r2SCAN run on CeCu2Ge2 (space group I4/mmm) finished: total magnetic moment per atom = 0.00 μB per atom
r2SCAN run on RhFeLaSi2 (space group I-4m2, No. 119) finished: total magnetic moment per atom = 0.00 μB per atom
r2SCAN+U+rVV10 run on RhCo2Br8 (space group C2/m, No. 12) finished: total magnetic moment per atom = 0.00 μB per atom
r2SCAN run on Pd4Ti2ZrSb4 (space group Pm, No. 6) finished: total magnetic moment per atom = 0.00 μB per atom
r2SCAN+rVV10 run on AuSe2O5 (space group C2/c, No. 15) finished: total magnetic moment per atom = 0.00 μB per atom
r2SCAN+U+rVV10 run on VTl2Br4 (space group Pbam, No. 55) finished: total magnetic moment per atom = 0.43 μB per atom
r2SCAN run on TiZrSb (space group P4/nmm, No. 129) finished: total magnetic moment per atom = 0.00 μB per atom
r2SCAN+rVV10 run on Na3AgNp2Te6 (space group C2/m) finished: total magnetic moment per atom = 0.00 μB per atom
r2SCAN run on Ta3IrK2O12 (space group R-3m, No. 166) finished: total magnetic moment per atom = 0.11 μB per atom
r2SCAN run on Ti10Ni9Sb10 (space group P1) finished: total magnetic moment per atom = 0.00 μB per atom
r2SCAN run on CrCe6Si2S14 (space group P1, No. 1) finished: total magnetic moment per atom = 0.43 μB per atom
r2SCAN run on Pt5CoMn2 (space group Pbam, No. 55) finished: total magnetic moment per atom = 0.00 μB per atom
r2SCAN run on MnPd3Ge2 (space group Pnma) finished: total magnetic moment per atom = 0.66 μB per atom
r2SCAN run on Am2ClF6 (space group C2/m, No. 12) finished: total magnetic moment per atom = 1.22 μB per atom
r2SCAN+U run on KNiH9C2O10 (space group P-1) finished: total magnetic moment per atom = 0.09 μB per atom
r2SCAN+U run on CsTi3Si2O25P6 (space group C2/c, No. 15) finished: total magnetic moment per atom = 0.03 μB per atom
r2SCAN run on Ba2C (space group P4/mmm) finished: total magnetic moment per atom = 0.17 μB per atom
r2SCAN run on Zn3YbO4 (space group Cmmm, No. 65) finished: total magnetic moment per atom = 0.04 μB per atom
r2SCAN+rVV10 run on EuK2I4 (space group Pbam, No. 55) finished: total magnetic moment per atom = 1.00 μB per atom
r2SCAN run on Al4IrFe3 (space group Pmmm, No. 47) finished: total magnetic moment per atom = 0.21 μB per atom
r2SCAN run on TcFr2F6 (space group Fm-3m, No. 225) finished: total magnetic moment per atom = 0.33 μB per atom
r2SCAN run on ordered W0.25Mo0.75Fe2 (space group R3m, No. 160) finished: total magnetic moment per atom = 1.75 μB per atom
r2SCAN+U run on MnCoMgO4 (space group P2/m, No. 10) finished: total magnetic moment per atom = 0.00 μB per atom
r2SCAN run on PdCo6Ti5 (space group Cmmm, No. 65) finished: total magnetic moment per atom = 0.00 μB per atom